[r²SCAN+rVV10] LuCCl in C2/m: computed band gap = 0.00 eV
[r²SCAN+U] KNa3FeO5 in P-1: computed band gap = 0.93 eV
[DD-r²SCANH with spin-orbit coupling] TlLaS2 in R-3m: computed band gap = 2.99 eV
[DFT-r2SCAN] CaPdIn4 in Cmcm: computed band gap = 0.00 eV
[DFT-HSE06] Na4CdS3 in Imm2: computed band gap = 3.01 eV
[DFT-HSE06] Na2HgSn in P6_3/mmc: computed band gap = 0.00 eV
[DFT-HSE06] LaGaOSe2 in Pca2_1: computed band gap = 2.61 eV
[DFT-HSE06] stannite CuZn2InS4 in I-42m: computed band gap = 2.09 eV
[DFT-PBE] NdMg3 in Fm-3m (remark: 4f levels left out): computed band gap = 0.00 eV
[DFT-r2SCAN] KBH4 in F-43m: computed band gap = 6.69 eV
[DFT-HSE06] Bi4O5Te in P1: computed band gap = 1.80 eV
[HSEsol] KMgInSb2 in P3m1: computed band gap = 0.23 eV